Computed values

When tetragonal Sc2InSn3 [I41/amd, #141] is calculated with r2SCAN, the Fermi-level density of states g(EF) in the presence of SOC is 0.42 per eV per atom.

We ran r2SCAN on tetragonal YFe4P2 [P42/mnm, #136] and found that its 4d-projected electron count per Y site in the occupied bands is 2.4, its centre of gravity of the occupied Y 4d states with respect to the Fermi energy is -3.12 eV, its 3d-projected electron count per Fe site in the occupied bands is 6.7, its centre of gravity of the occupied Fe 3d states with respect to the Fermi energy is -2.86 eV, its 3p-projected electron count per P site in the occupied bands is 4.0 and its centre of gravity of the occupied P 3p states with respect to the Fermi energy is -4.73 eV.

When filled skutterudite EuRu4Sb12 is calculated with r2SCAN, the Eu-site Vzz is 0.00 ×10²¹ V/m², the Ru-site Vzz is 5.89 ×10²¹ V/m², the ruthenium electric field gradient (EFG) asymmetry parameter is 0.00, the Ru quadrupolar coupling magnitude is 65.6 MHz, the highest Ru NQR frequency is 19.7 MHz and the Sb-site Vzz is -18.4 ×10²¹ V/m².

We ran r2SCAN on ErCoIn5 [P4/mmm] and found that its CIE L* is 84, its CIE 1976 a* coordinate is -4, its color parameter b* is 2 and its CIELAB chroma is 5.

We ran r2SCAN on orthorhombic Ca2HfO4 [Pbam, #55] and found that its VB1–VB2 splitting is 0.02 eV.

We ran HSE06 on triclinic C14H14CdCl2N2O [P-1, #2] and found that its calculated lowest direct bandgap is 2.77 eV and its calculated Eg (with SOC) is 2.73 eV.

When monoclinic La2Co2P2N [C2/m, #12] is calculated with r2SCAN, the plasma energy is 2.87 eV, the square root of the mean-square Fermi velocity is 2.79 ×10⁵ m/s, the product of electrical resistivity ρ and carrier mean free path λ is 18.5 ×10⁻¹⁶ Ω m², the lowest free-carrier plasma energy is 2.10 eV, the maximum Drude plasma frequency is 3.42 eV and the resistivity–mean free path product along the best axis is 13.8 ×10⁻¹⁶ Ω m².

We ran r2SCAN+U on triclinic MnSb3(PO4)6 [P1, #1] and found that its stiffness coefficient c45 is -5.8 GPa, its stiffness coefficient c46 is -6.3 GPa and its stiffness coefficient c56 is -6.1 GPa.

When orthorhombic Fr2LiPS4 [Fddd, #70] is calculated with r2SCAN+rVV10, the VB1–VB2 splitting is 0.00 eV.

When SrMg2Sn2O7 [I4/mmm] is calculated with r2SCAN, the dNN(Sn–O) is 1.99 Å, the dNN(Mg–O) is 2.07 Å and the dNN(Sr–O) is 2.91 Å.

When MnPd4Zn5 [P4/mmm] is calculated with r2SCAN, the orbital-resolved DOS at EF for Mn 3d (eV⁻¹ per Mn atom) is 0.73, the orbital-resolved DOS at EF for Pd 4d (eV⁻¹ per Pd atom) is 0.20 and the orbital-resolved DOS at EF for Zn 3d (eV⁻¹ per Zn atom) is 0.007.

We ran r2SCAN on tetragonal NbSiSb [P4/nmm, #129] and found that its 4d-projected electron count per Nb site in the occupied bands is 4.6, its centre of gravity of the occupied Nb 4d states with respect to the Fermi energy is -2.82 eV, its 3p-projected electron count per Si site in the occupied bands is 2.7, its centre of gravity of the occupied Si 3p states with respect to the Fermi energy is -4.18 eV, its 5s-projected electron count per Sb site in the occupied bands is 1.5 and its centre of gravity of the occupied Sb 5s states with respect to the Fermi energy is -10.06 eV.